DFT-r2SCAN predicts that a self-trapped hole in Al5C3N (P63mc) (remark: no self-trapped carrier was found) has a trapping energy of 0.00 eV.
r2SCAN+rVV10 gives tsumoite (bismuth monotelluride) a nearest neighbours (Bi–Bi) of 3.04 Å and a nearest neighbours (Bi–Te) of 3.06 Å.
r2SCAN with HSE06 band edges gives F on S's site in SrLa2S2F4 (I4/mmm) (in the growth that favours it most) (remark: further charges may be stable) a formation energy with Fermi level in mid gap of -0.63 eV.
DFT-HSE06 predicts that a random substitutional alloy of (Ga0.75Sc0.25)2O3 (No. 12) has a calculated band gap with spin-orbit coupling of 4.58 eV and a calculated least direct gap of 4.83 eV.